{"formula": "Ge6Mo2Nb", "sg": "No. 21", "xc": "DFT-LDA", "formation energy [eV/atom]": -0.24}
{"formula": "LuPb2AsSe6", "sg": "P4/mmm", "xc": "SevenNet-0 (machine-learned potential)", "formation energy [eV/atom]": -0.40}
{"formula": "Se2SnSr", "sg": "No. 227", "xc": "DFT (PBE)", "formation energy [eV/atom]": -1.21}
{"formula": "AgCaP", "sg": "No. 189", "xc": "PET-OMAD-S+D3(BJ) (machine-learned potential)", "formation energy [eV/atom]": -0.87}
{"formula": "Br2Cl2Nb", "sg": "No. 8", "xc": "PET-OMat-S+D3(BJ) (machine-learned potential)", "formation energy [eV/atom]": -1.34}
{"formula": "C4GeSi3Sn2", "sg": "No. 160", "xc": "PET-MAD-S 1.6 (machine-learned potential)", "remark": "doubtful: it includes the strain energy of another functional's geometry", "formation energy [eV/atom]": 0.26}
{"formula": "Ho2Mn4Si5", "sg": "No. 72", "xc": "DFT (PBE)", "formation energy [eV/atom]": -0.46}
{"formula": "MgAu2C2", "sg": "P-3m1", "xc": "PET-OMat-S (machine-learned potential)", "formation energy [eV/atom]": 1.17}